{"compound": "interstitial Sn in amorphous Ta₄₀W₃₅Si₂₅", "system": "relaxed from the largest voids, mean over sites", "method": "r²SCAN", "remark": "a learned potential made the glass", "Bader charge of Sn (at the easiest hop's saddle) [e]": -0.35, "Bader volume of Sn (at the easiest hop's saddle) [Å³]": 19.4, "magnetic moment of Sn (at the easiest hop's saddle) [μB]": 0, "distance from Sn to its nearest atom (at the easiest hop's saddle) [Å]": 2.58}